DFT results

Q: What does r2SCAN+rVV10 give for C2H8AgClN2O4 in #14?
A: The V_zz(Ag) is -24.1 ×10²¹ V/m², the asymmetry parameter of the electric field gradient at Ag is 0.26, the V_zz(Cl) is 0.51 ×10²¹ V/m², the asymmetry parameter of the electric field gradient at Cl is 0.74, the absolute value of the nuclear quadrupole coupling constant of chlorine is 0.999 MHz and the frequency of the uppermost Cl NQR line is 0.543 MHz.

Task: estimate the r2SCAN+U result for PuTa6Cl18 in #148.
Answer: V_zz(Ta) -16.4 ×10²¹ V/m², asymmetry parameter of the electric field gradient at Ta 0.01, absolute value of the nuclear quadrupole coupling constant of tantalum 1259 MHz and frequency of the uppermost Ta NQR line 270 MHz

Task: estimate the r2SCAN+rVV10 result for GePSe in #52.
Answer: V_zz(P) -7.53 ×10²¹ V/m², asymmetry parameter of the electric field gradient at P 0.42, V_zz(Se) -36.6 ×10²¹ V/m² and asymmetry parameter of the electric field gradient at Se 0.26

Task: estimate the DFT (r2SCAN) result for TiV2Ir5 in #55.
Answer: V_zz(Ti) -2.11 ×10²¹ V/m², asymmetry parameter of the electric field gradient at Ti 0.47, absolute value of the nuclear quadrupole coupling constant of titanium 12.6 MHz, frequency of the uppermost Ti NQR line 2.63 MHz, V_zz(V) -0.54 ×10²¹ V/m² and asymmetry parameter of the electric field gradient at V 0.77